DFT results

crystal, space group, system, functional, remark, result
monoclinic HfO2, P21/c, "Rh on Hf's site, charge -1", r²SCAN, -, average Bader charge of 2 Hf atoms 3.3 Å from the defect center 2.65 e; Bader atomic charge at a single Hf site (distance to defect centre: 3.4 Å) 2.65 e; Bader atomic charge at a single O site (distance to defect centre: 3.4 Å) -1.29 e; average Bader charge of 2 Hf atoms 3.6 Å from the defect center 2.65 e; Bader atomic charge at a single O site (distance to defect centre: 3.6 Å) -1.29 e; Bader atomic charge at a single Hf site (distance to defect centre: 3.8 Å) 2.64 e
cubic Al, "Fm-3m, #225", F in an interstitial site at the intrinsic (111) stacking fault, r2SCAN (VASP), -, "Q_Bader(F), lowest-energy fault site -1.1 e; minimum F–Al separation for the most stable site within the fault 1.993 angstrom; QTAIM charge of F at a site remote from the fault -1.1 e; d_min(F–Al) far from the fault 1.996 angstrom; V_rel (far from the fault) 13.2 Å³"
"Hf(NMe2)4 adsorbed on fluorinated bixbyite In2O3(111), with 3.4 bridging F per nm²", -, "coverage 0.56 per nm², intact", ωB97M-V//r2SCAN+rVV10, not checked against measurements; a bond of the surface opens, E_ads (negative for stable adsorption) -3.35 eV
a parallel bilayer of SnSe2 in AbC BcA stacking, -, "sites lettered from the bottom, anions in capitals", rev-vdW-DF2, not checked against measurements, computed bandgap 0.40 eV
overlayer of N(CH3)2 on Si-terminated C49-TiSi2(021) (a < c < b setting), -, surface cell area 1.36 nm², rev-vdW-DF2, -, WF at 5.2 per nm² 3.41 eV; Bader net charge per adsorbed species (mean) at 5.2/nm² -0.76 e; WF at 5.9 per nm² 3.19 eV; Bader net charge per adsorbed species (mean) at 5.9/nm² -0.77 e
H-free amorphous silicon oxycarbide with 9 at.% C (Si42C10O64 model), -, "reaction Si-C + HF → Si-F + H-C of one molecule with one Si-C bond, arithmetic mean across 3 typical bonds", r2SCAN on r2SCAN+rVV10 geometries, "barely checked against measurements; the glass is a bond-switching model; probably about 0.2 eV too low, to judge by coupled cluster on molecules", transition state energy ETS (referenced to the free gas and pristine glass) 2.12 eV; barrier to reaction from the molecule's energetically most favourable state beside the bond 2.20 eV
"SiBr4 adsorbed on Si(100)-(2×1), with one OH and one H on each dimer, and every OH on the same side of the row", -, "coverage 0.85 per nm², intact", rev-vdW-DF2//r2SCAN+rVV10, not checked against measurements, E_ads (negative for stable adsorption) -0.44 eV
Be-doped rock-salt MgO (8 Be replacing Mg in 16 formula units), -, "single quasirandom atomic arrangement, relaxed to σij = 0", HSE06 on r2SCAN+rVV10 geometries, not checked against measurements; the rock-salt cell is probably only metastable, E − [0.5 E(rs-MgO) + 0.5 E(wz-BeO)] 462.1 meV per formula unit
"aqueous Si-Si bond breaking by H2O with the aid of 1,2-diaminoethane for silicon modeled as a Si(SiH3)F2-SiH3 cluster", -, "3 extra explicit H2O, [etchant] = 1 M, associative pathway", B3LYP-D4/C-PCM, this method missed its lab check, Gibbs free energy at 25 °C of the upper point relative to the lower point (points taken from the ωB97M-V barrier) 40.5 kJ mol⁻¹
Rh, Fm-3m, Pb on Rh's site at the intrinsic stacking fault on (111), r²SCAN, this method missed its lab check, "change in fault energy per 1% of sites, estimated for a dilute random solid solution -7.4 mJ/m²"
amorphous InGaZnO4 with 6.9 OH groups/nm², -, "surface O atom (bonded to 2 H and 2 Zn; donating an H bond to F, donating an H bond to O; 0.1 Å below the adsorbate-free surface's top heavy atom) beside intact adsorbed MoF6, coverage = 0.86/nm2", HSE06 ΔSCF on r2SCAN+rVV10 geometries, "its lab check passed, but had no case like this; one small patch, and a learned potential made the glass; the surface is metastable, as it has a lower form; at best metastable, as a reacted form is lower; a bond of the surface opens", "O 1s binding energy (referenced to the vacuum level of the adsorbate-free surface, calibrated to one measured line) 538.53 eV; O 1s binding energy shift relative to the substrate peak 3.99 eV"
amorphous Si3N4 with 4.3 NH2 and 4.3 NH per nm², -, "RuO4 adsorbed on a full inhibitor layer of hexafluoroacetylacetone (enol) (bound by Hhfac + NH2* → C5HO2F6* + NH3; 1.7 per nm²), less one molecule per cell,, 1.16 nm² cell", optB88-vdW//r2SCAN+rVV10, not checked against measurements; one patch of a glass that a learned potential made; the slab has a lower form, "adsorption energy of the intact molecule, negative when bound -0.86 eV"